crystal & space group & functional & remark & total magnetic moment per atom [μB/atom] \\
\hline
Ca3Au2C16 & P6/mmm & r²SCAN & - & 0.00 \\
trigonal Hf₉N₁₀H₂ & No. 164 & r²SCAN & - & 0.00 \\
monoclinic In₂₂TcSiAs₈Te₂₄ & No. 8 & r2SCAN+rVV10 & - & 0.00 \\
In5O5(OH)Cl4 & P21/m & r2SCAN+rVV10 & - & 0.00 \\
tetragonal CuBe₂GaTe₄ & No. 82 & HSE & - & 0.00 \\
hexagonal Li₂O₂ & - & r²SCAN & - & 0.00 \\
triclinic Ta₂NbSb₅O₁₆ & No. 2 & r²SCAN & - & 0.00 \\
litharge (PbO) & - & r2SCAN+rVV10 & - & 0.00 \\
monoclinic Ca₁₀NiCr₉O₃₈(O₂) & No. 5 & r2SCAN+U & the magnetic order is undecided & 0.07 \\
triclinic Mg₂S₂Cl₃ & No. 2 & r²SCAN & - & 0.00 \\
cubic Mg₁₆Al₁₃ & No. 217 & r²SCAN & - & 0.00 \\
NaBa4Lu3H6O6 & Im-3m & r²SCAN & - & 0.00 \\
hexagonal Ba₇I₂F₁₂ & No. 174 & r²SCAN & - & 0.00 \\
triclinic (CO₂)(TeF₆) & No. 2 & r2SCAN+rVV10 & - & 0.00 \\
HfBeGe & P63/mmc & r²SCAN & - & 0.00 \\
monoclinic WTeO₆ & No. 14 & r2SCAN+U & - & 0.00 \\
AuHf2(PO4)3 & R-3c & r²SCAN & - & 0.00 \\
half-Heusler HfCoAs & - & r²SCAN & - & 0.00 \\
orthorhombic Y₄Sb₃Te & No. 47 & r2SCAN+rVV10 & - & 0.00 \\
monoclinic Bi₂GaZrVO₉ & No. 8 & r2SCAN+rVV10 & - & 0.00 \\
triclinic MoHg₇As₆P₆O & No. 1 & r2SCAN+rVV10 & - & 0.00 \\
tetragonal Cs₂Ba₂₅Ti₂O₂₈ & No. 99 & r2SCAN+rVV10 & - & 0.00 \\
cubic Ra₇Ba₂₅O₃₂ & No. 221 & LDA & - & 0.00 \\
NiCu2Be2 & I4/mmm & r²SCAN & - & 0.00 \\
tetragonal RhCdSn & No. 129 & r²SCAN & - & 0.00 \\
cubic Ba₄Al₆O₁₃ & No. 217 & GGA-PBEsol & - & 0.00 \\
monoclinic Ag₄AuGa₃(SO₄)₈ & No. 12 & r²SCAN & - & 0.00 \\
trigonal Cs₂Sc₃O₂N₂ & No. 164 & r2SCAN+rVV10 & - & 0.00 \\
orthorhombic W₁₆Mo₁₅Sb & No. 71 & r²SCAN & - & 0.00 \\
tetragonal CsNi₁₂CuZn₉Sb₂ & No. 123 & r²SCAN & - & 0.00 \\
tetragonal KRhSb & No. 129 & r2SCAN+rVV10 & - & 0.00 \\
monoclinic Ca₄Ga₇AlO₁₆ & No. 4 & r²SCAN & - & 0.00 \\